According to DFT-r2SCAN, Ag6GaSn (P4/mmm) has an a of 4.178 Å and a lattice constant c of 8.195 Å.